First-principles data

Q: What does r²SCAN give for YAl2Ge2 (yttrium aluminum germanide) (P-3m1, No. 164) (relaxed using the r2SCAN functional)?
A: The mean Fermi velocity is 8.45 ×10⁵ m/s.

Q: What does r²SCAN give for ScPtGa (Pnma) (r2SCAN structure, axes b < a < c)?
A: The mean Fermi velocity is 5.97 ×10⁵ m/s.

Q: What does r²SCAN give for NbNiB2 (Pnma) (r2SCAN structure, axes b < a < c)?
A: The mean Fermi velocity is 3.96 ×10⁵ m/s.

Task: estimate the r²SCAN+SOC result for rock-salt ScAs (Fm-3m) (r2SCAN structure).
Answer: mean Fermi velocity 7.09 ×10⁵ m/s

Q: What does GGA-PBEsol give for Pb (Fm-3m) (r2SCAN structure)?
A: The mean Fermi velocity is 14.2 ×10⁵ m/s.

Task: estimate the r²SCAN+SOC result for gamma-Ni3Mo (after r2SCAN structural relaxation, unit cell with a < c < b).
Answer: mean Fermi velocity 3.16 ×10⁵ m/s

Q: What does r²SCAN+SOC give for B2 IrLu (relaxed using the r2SCAN functional)?
A: The mean Fermi velocity is 5.22 ×10⁵ m/s.

Task: estimate the GGA-PBEsol result for Lu2Pd2In intermetallic (P4/mbm, No. 127) (relaxed using the r2SCAN functional).
Answer: mean Fermi velocity 5.33 ×10⁵ m/s